Calculated properties

With r2SCAN+rVV10, we obtain for In2AlP3 in I-4m2, tetragonal a B0 of 77 GPa. With r2SCAN, we obtain for Hf2Si in I4/mcm an average energy of a set of vacancies of 3.63 eV. With r2SCAN+U, we obtain for neutral V_{Ni} in Cu2NiMnO4 in P2/m, monoclinic a change in total cell magnetization due to one vacancy of 3.96 μ_B. With HSE06, we obtain for K2Mo9Se9 in P63/m, hexagonal a theoretical band gap of 0.17 eV. Calculations on Ag16HgGa8Al7Te32 in I-4, tetragonal with r2SCAN+rVV10 yield a heat of formation of -0.32 eV atom⁻¹. With r2SCAN, we obtain for KCuZrS3 in Cmcm, orthorhombic a r2SCAN-calculated ε_inf of 7.24. Calculations on Mg3Ti9O20 in Cm, monoclinic with r2SCAN yield a maximum local magnetic moment of 0.41 μ_B, a spontaneous magnetization of 0.06 T and a magnitude of the spin polarization at the Fermi level of 98 %. Calculations on Tb6Ni2Ga in Immm, orthorhombic with r2SCAN yield a cell volume per atom of 24.6 A^3/atom. Calculations on Sc4ZrN4 in R-3m with r2SCANh yield a magnetic moment of 0.00 μ_B/atom. Calculations on Ca3SnSe4 in Pm-3m, cubic with r2SCAN+rVV10 yield a cell volume per atom of 26.1 A^3/atom. With r2SCAN, we obtain for SrAgAs in P63/mmc, hexagonal a density of 6.01 g/cc, a decomposition energy (negative if stable) of -62 meV per atom and an atomization energy per atom of 3.43 eV atom⁻¹. With an independent-particle absorption spectrum (r2SCAN+rVV10, shifted to G0W0's gap), we obtain for Cs2BaP2O7 in P21/c, monoclinic (gap: G0W0, wavelength: 589, thickness: 500) a theoretical absorption onset offset E_onset − Eg of 0.80 eV, a n(589 nm) of 1.59 and a birefringence Δn at 589 nm of 0.023. With r2SCAN+rVV10, we obtain for Al4Bi3As in I-42m a density of 5.74 g/cc and an atomization energy per atom of 3.32 eV atom⁻¹. With r2SCAN, we obtain for the (10-1) surface of La2GaN3 in C2/c a VBM depth below vacuum of 3.37 eV. Calculations on YCuIn in P-62m, hexagonal with r2SCAN+rVV10 yield a cell volume per atom of 20.6 A^3/atom. Calculations on CrUO4 in Pbcn, orthorhombic with r2SCAN+U yield an energy cost of O2 loss of 5.07 eV per molecule and a mass loss as O2 in the first decomposition step of 2.3 %.